Q: What does optB86b-vdW give for CaK2I2Br2 (Cm) (remark: doubtful: it includes the strain energy of another functional's geometry)?
A: The ΔHf is -2.01 eV per atom.

Task: estimate the HSE06 result for GaAg3Ba2 (Pmm2).
Answer: ΔHf -0.29 eV per atom

Q: What does HSE06 give for TiAg4Te2S2 (C2)?
A: The ΔHf is -0.49 eV per atom.

Task: estimate the RPA@r2SCAN result for InAgSe2 (R-3m).
Answer: ΔHf -0.44 eV per atom
As measured, InAgSe2 (I-42d) has a formation enthalpy of -241.8 kJ/mol.

Q: What does HSE06 give for Ti3WAl2 (P4/mmm)?
A: The ΔHf is -0.33 eV per atom.

Q: What does r2SCAN give for W2Co (Fmmm)?
A: The ΔHf is 0.20 eV per atom.

Task: estimate the r2SCAN+D3(BJ) result for Al2N (R-3m).
Answer: ΔHf -0.68 eV per atom

Task: estimate the PBEsol result for ScLaCa2 (P4mm).
Answer: ΔHf 0.09 eV per atom

Q: What does BEEF-vdW give for Bi4Ga4CdS (R3m) (remark: doubtful: it includes the strain energy of another functional's geometry)?
A: The ΔHf is -0.10 eV per atom.

Q: What does PBEsol give for Ta3Ru4Al (Cmmm)?
A: The ΔHf is -0.48 eV per atom.

Task: estimate the PBEsol result for Co3RhPd (Cmmm).
Answer: ΔHf 0.09 eV per atom

Task: estimate the HSE06 result for MgZrIrTl (F-43m).
Answer: ΔHf -0.40 eV per atom